Within r²SCAN, a (100)-oriented slab of ordered W₀.₅Mo₀.₅ (~8 Å thick, outermost Mo replaced by Nb) is found to have an average DOS within approximately ±0.2 eV of the Fermi level of 0.745 states/eV per atom.
hexagonal LaPtPdIn(10-10) (#186) (4.0 Å thick) was studied in optB86b-vdW, where its average DOS within approximately ±0.2 eV of the Fermi level equals 0.744 states/eV per atom.
hexagonal Ca₃RhIn₃Ge₂(10-10) (#189) (12.7 Å thick) was studied in HSE, where its average DOS within approximately ±0.2 eV of the Fermi level equals 0.518 states/eV per atom.
Within r²SCAN, tetragonal VRh₃Ga₂ (#123) is found to have an average DOS within approximately ±0.2 eV of the Fermi level of 0.464 states/eV per atom.
cubic V₂CrMn(110) (#225) (4.0 Å thick) was studied in HISS, where its average DOS within approximately ±0.2 eV of the Fermi level equals 0.816 states/eV per atom.
A (010)-oriented slab of Hf₃Ti₂In (~13 Å thick ({110} of the parent tetragonal lattice), outermost Ti replaced by Zr) was studied in GGA-PBEsol, where its average DOS within approximately ±0.2 eV of the Fermi level equals 1.149 states/eV per atom, its spin polarization near the Fermi level equals 4.62 % and its maximum local spin moment equals 0.129 μ_B.
monoclinic La₂CoAg(010) (#11) (8.9 Å thick) was studied in HSE, where its average DOS within approximately ±0.2 eV of the Fermi level equals 0.594 states/eV per atom.
cubic YbPb₃(111) (#221) (8.3 Å thick) was studied in HSE (remark: doubtful), where its average DOS within approximately ±0.2 eV of the Fermi level equals 0.587 states/eV per atom.
tetragonal Sc₃Ru₂Al(110) (#123) (6.9 Å thick) was studied in GGA-PBEsol, where its average DOS within approximately ±0.2 eV of the Fermi level equals 0.826 states/eV per atom.
hexagonal PtPd (#187) was studied in HSE, where its average DOS within approximately ±0.2 eV of the Fermi level equals 1.289 states/eV per atom and its average vF equals 4.011 10⁵ m/s.
rhombohedral Mo₂GaC(11-20) (#160) (9.0 Å thick) was studied in r²SCAN, where its average DOS within approximately ±0.2 eV of the Fermi level equals 0.717 states/eV per atom.
Within HSE, orthorhombic Ca₆Zn₅Ga(010) (#65) (15.3 Å thick) is found to have an average DOS within approximately ±0.2 eV of the Fermi level of 0.573 states/eV per atom.